Q: What does r²SCAN+rVV10 give for a surface Cu atom (bonded to 9 Cu, and to O of the adsorbate; 0.1 Å above the adsorbate-free surface's top heavy atom; one of 3 alike) beside the adsorbed product of the step H2O → OH* + H* (H2O dissociates at a bond to H) on adsorbate-free Cu(111) (adsorbate coverage of 1.14 per nm²) (remark: the product may have lower forms)?
A: The shortest bond length Cu-Cu is 2.45 Å, the longest bond length Cu-Cu is 2.68 Å and the bond length Cu-O (to the adsorbate) is 2.00 Å.